Calculated properties

α-cristobalite SiO2(101) surface with 4.9 single silanol groups/nm², reaction O-Zr(NEtMe)3* + H2O + H2O → O-Zr(NEtMe)2(OH)* + HNEtMe + H2O (co-reactant's ligand exchange; following O-H* + Zr(NEtMe)4 → O-Zr(NEtMe)3* + HNEtMe; the grafted Zr is bonded to one O and one OH of the surface), periodic cell with a 1.63 nm² cross section / HSE06-D3(BJ)//r2SCAN+rVV10 (remark: not checked against measurements) / Eco-ads (both molecules, before reaction), negative if bound -1.29 eV / reaction energy from separated reactants to separated products at the most favorable site found -0.59 eV
amorphous Si3N4 with 4.3 NH2 and 4.3 NH per nm², etch step (*N)SiF3 + HF(g) + HF(g) → *NH + HF(g) + SiF4(g) (HF breaking the last Si-N back bond, with a second HF as the proton's relay; once the site has reacted with 2 HF), four-coordinate silicon site, initial bond distances 1.58, 1.58 and 1.58 Å to fluorine and 1.67 Å to nitrogen, 1.16 nm² cell / ωB97M-V//r2SCAN+rVV10 (remark: not checked against measurements; a proton is already shared or passed in the adsorbed state; one patch of a glass that a learned potential made; one site of one small amorphous model; the surface is metastable, as it has a lower form) / joint adsorption energy of both molecules prior to reaction, with negative values for bound states -1.55 eV
amorphous Si2N2O with 1.7 NH2, 3.4 OH and 3.4 NH per nm², etch step (*N)(*O)2Si(OH) + H2O(g) + H2O(g) → (*O)2Si(OH)2 + *NH + H2O(g) (H2O breaking the Si-N back bond, with a second H2O as the proton's relay), at the Si that starts bonded to O at 1.62, O at 1.63, O at 1.63 and N at 1.71 Å, whose 1.71 Å bond breaks, 1.18 nm² cell / HSE06-D3(BJ)//r2SCAN+rVV10 (remark: not checked against measurements; one patch of a glass that a learned potential made; one site of one small amorphous model; the surface is metastable, as it has a lower form) / simultaneous adsorption energy of both reactant molecules (below zero when bound) -1.48 eV / reaction energy from separated reactants to separated products at the most favorable site found -0.36 eV
Ge(111) with a monolayer of H (one on each outermost Ge atom), etch step (*Ge)GeCl3 + HF(g) + H2O(g) → *GeH + GeCl3F(g) + H2O(g) (HF breaking the last Ge-Ge back bond, with H2O as the proton's relay), periodic slab with a lateral area of 1.25 nm² / HSE06-D3(BJ)//r2SCAN+rVV10 with a ωB97M-V cluster correction (remark: not checked against measurements) / simultaneous adsorption energy of both reactant molecules (below zero when bound) -0.72 eV / relative energy of the separated products (separated reactants = 0) 0.62 eV / reaction energy before product desorption (relative to isolated reactants) 0.05 eV / desorption energy E_des of both gas-phase products 0.56 eV